Simulation summary

Formula  Method  Remark  Conduction band offset Ec(second layer) − Ec(first layer) [eV]
interface of InGaAs (In fraction 0.125) with ZnS0.625Se0.125Te0.25, (110) orientation, at the in-plane lattice constant of GaAs  HSE06 + SOC  this method failed a lab check: barrier for electrons  0.209